First-principles data

| Compound | Space group | Case | Functional | Remark | Shortest Sc–N bond length at peak stress among bonds present in the unstrained crystal [angstrom] | Longest Sc-N distance at maximum stress among pairs that are neighbours in the undeformed lattice [angstrom] |
|---|---|---|---|---|---|---|
| N1 Sc1 | No. 225 | fully relaxed (110)[1-10] shear deformation | r2SCAN | past the first instability in r2SCAN | 2.1 | 2.71 |